{"formula": "Sc₂RuP", "sg": "#38", "xc": "r²SCAN", "second-order elastic constant C11 [GPa]": 172, "second-order elastic constant C12 [GPa]": 116, "second-order elastic constant C13 [GPa]": 97.3, "second-order elastic constant C22 [GPa]": 150, "second-order elastic constant C23 [GPa]": 76.1, "second-order elastic constant C33 [GPa]": 191}
{"formula": "Tb₂FeGa₈", "sg": "#123", "xc": "r²SCAN", "DOS at E_F [per eV per atom]": 0.32}
{"formula": "Ba₂Ag₄ZnGa₃", "sg": "#115", "xc": "r²SCAN", "ΔE_f [eV/atom]": -0.3}
{"formula": "H₃O₂", "sg": "#15", "xc": "r2SCAN+rVV10", "mean Bader charge on hydrogen atoms [e]": 0.65, "mean Bader charge on oxygen atoms [e]": -0.97}
{"formula": "MgSn₄As₅", "sg": "#156", "xc": "HSE06", "calculated bandgap energy [eV]": 0.0}
{"formula": "CuSeS", "sg": "#10", "xc": "r²SCAN", "shortest S–S bond length [Å]": 2.04, "shortest Se–Se bond length [Å]": 2.31, "distance between the nearest copper and selenium atoms [Å]": 2.48}
{"formula": "Sc2FePt", "sg": "P4/mmm", "xc": "r²SCAN", "volume-normalised absorption cross-section of a small spherical particle in water over 400–700 nm [μm²/μm³]": 23, "volume-normalised absorption cross-section of a small spherical particle in water over 700–1350 nm [μm²/μm³]": 5.8}
{"formula": "Sb₂Te₂Se", "sg": "#160", "xc": "r2SCAN+rVV10", "ΔE(VB1–VB2) [eV]": 0.45}